Simulation summary

tetragonal BaNa4Y4 (I4/mmm, #139); SevenNet-0 (machine-learned potential); heat of formation 0.3 eV per atom
monoclinic In2Ga2Te3S3 (Cm, #8); PBEsol+D3 (remark: doubtful: it includes the strain energy of another functional's geometry); heat of formation -0.4 eV per atom
triclinic Y4N2STeSe (P-1, #2), P-1 ordering, 80% unlike pairs; vdW-DF3-opt2; computed electronic band gap 1.3 eV
orthorhombic Y2Ni8SiGe (Immm, #71), biaxial ε∥ = +1%, (001) plane; DFT-r2SCAN; density of states N(E) averaged over approximately EF ± 0.4 eV 0.624 states/eV per atom; strain energy Es 2.442 meV per atom; direction-averaged in-plane stress σip (positive for tension) 2.858 GPa